{"formula": "Y₂Fe₁₇C", "sg": "C2/m", "xc": "GGA-PBE", "total magnetic moment per atom [μB/atom]": 1.87}
{"formula": "CoPt", "sg": "P-6m2", "case": "lattice parameters set to CoCu values", "xc": "GGA-PBE", "total magnetic moment per atom [μB/atom]": 1.01, "experiment": "unstrained CoPt (tetragonal, P4/mmm): saturation moment per atom = 1.18 μB (low temperature)"}
{"formula": "Nb₄FeSi", "sg": "P4/mcc", "xc": "GGA-PBE", "total magnetic moment per atom [μB/atom]": 0.00}
{"formula": "iron sesquioxide", "sg": "R-3c", "case": "-3% biaxial strain parallel to (0001)", "xc": "revPBE", "total magnetic moment per atom [μB/atom]": 0.40, "experiment": "unstrained Fe2O3 (α (hematite), R-3c): saturation moment per atom = 0.002 μB (in a saturating field, along perpendicular to [111], weak ferromagnetic moment of canted antiferromagnet)"}